compound & case & functional & remark & result \\
\hline
beta-Ga2O3 & iron–chlorine defect pair (Fe_Ga–Cl_O), most favourable atomic arrangement for each defect charge & r2SCAN meta-GGA & the supercell may bias an open shell's anisotropy; not checked against measurements & lowest principal elastic dipole moment at charge 0 (positive sign: defect expands the lattice) 13.2 eV; median of the three elastic dipole tensor eigenvalues for the defect with charge 0 (positive when the crystal tends to expand) 15.7 eV; largest principal value of the elastic dipole tensor in charge state 0 (positive for lattice expansion) 18.1 eV \\
amorphous multicomponent oxide with In, Ga and Zn cations in a mole ratio of 1:2:1 & Ga atom (bonded to 4 O; 3.33 Å from the defect) at interstitial H (charge -1; as a hydroxyl; nearest metals Zn at 2.3 Å, Ga at 2.6 Å, In at 2.7 Å, In at 2.7 Å and In at 2.8 Å) & LAK on r²SCAN geometries & such values missed their lab check; a learned potential made the glass; metals trap two of the electrons, and in HSE06 such forms are almost never as stable as charge +1; includes a lasting rearrangement of the glass; the sign means little, as η is near 1 & ⁷¹Ga NMR quadrupolar coupling parameter C_Q 16.4 MHz \\